{"formula": "a-TiO₂(101) (a = anatase), initially bare, with 2.6 O per nm² each replaced by 2 Cl", "case": "1.16 nm^2 surface supercell", "xc": "r2SCAN+rVV10", "number of broken back bonds in the cell": 0.0}